Computed values

GaN (gallium nitride), Sc_Ga–B_Ga center, charge-state-specific ground-state geometry by r²SCAN (remark: not checked against measurements) → lowest principal value of the elastic dipole tensor for q = +1, EF = E_VBM (positive = expansive) -6.9 eV, median eigenvalue of Pij for q = +1 and EF = Ev (positive = lattice expansion) -3.2 eV, maximum principal elastic dipole, charge +1, EF − E_VBM = 0 (positive for expansion) 7.8 eV
homogeneous gas reaction VOCl3 + SiF2 → VO(SiClF2)Cl2 (bond insertion) by ωB97M-V//ωB97X-D3(BJ) (remark: this method missed its lab check on activation energies) → H(TS) − H(separated reactants) at 298 K on the singlet (S = 0) surface 11.3 kJ mol⁻¹
8-formula-unit BaTiO3 perovskite supercell with 1 Bi substituted for Ba and 1 Sc for Ti, stress-free R3m structure, one SQS configuration by PBEsol (remark: not checked against measurements) → min. optical phonon freq. at Γ (40 atoms/cell, no NAC) 40 1/cm, highest optical phonon frequency at q = 0 (40-atom cell, no non-analytical correction) 777 1/cm
ordered Hf0.5Zr0.5O2 (Pc), Cr_Hf, N↑ − N↓ equivalent to 2 μB at q = 0 and 3 μB at q = -1 by r²SCAN → mass-weighted atomic displacement between the relaxed 0 and -1 charge states 2.32 amu^½ Å, largest shift in atomic position between the relaxed 0 and -1 charge states 0.23 Å
step in which adsorbed W(C2H5)Br4 and adsorbed H react to give adsorbed WBr4 and adsorbed C2H6 on W(110) by harmonic transition-state theory on rev-vdW-DF2 (remark: this method missed its lab check on barriers; only an estimate, as no saddle converged; a reactant or product has no intact minimum) → common logarithm of the rate constant of the back reaction in s⁻¹ per site, at 300 °C and unit coverages -1.0
amorphous multicomponent oxide with In, Ga and Zn cations in a mole ratio of 2:3:1, In atom (bonded to 6 O; 3.66 Å from the defect) at an O vacancy holding two H (charge +2; as one H on metal and a hydroxyl; the missing O was bonded to 1 In, 2 Ga and 1 Zn; nearest metals Ga at 1.8 Å, Ga at 2.3 Å, In at 2.4 Å, Zn at 2.8 Å and Ga at 3.4 Å) by r²SCAN (remark: such values missed their lab check, which had only other elements; a learned potential made the glass) → C_Q (e²qQ/h) of ¹¹⁵In -292 MHz, EFG asymmetry parameter η 0.25
SiH3CH3* scission to SiH2CH3* + H* over Ni-terminated δ-phase Ni2Si (100) (lattice axes b < a < c) carrying 2.9 preadsorbed CH2CHCH2 per nm², lateral cell area: 1.05 nm² by rev-vdW-DF2 (remark: not checked against measurements; the layer rearranges into a higher form than its reference, and a lower one may exist) → ΔrE for separately adsorbed species -0.11 eV
amorphous In-Zn oxide (In:Zn = 5:1), O atom (bonded to 3 In and 1 Zn; 3.09 Å from the defect) at an O vacancy (charge 0; the missing O was bonded to 4 In; nearest metals In at 1.9 Å, In at 2.3 Å, In at 2.5 Å, In at 2.7 Å and Zn at 3.1 Å) by r²SCAN (remark: not checked against measurements; a learned potential made the glass; it may ionize in a larger cell; with the core hole its sign may differ) → ΔEB(O 1s, initial state) with respect to the pristine-film O average 0.18 eV, ΔEB(O 1s, initial state) with respect to the same site in the defect-free cell 0.14 eV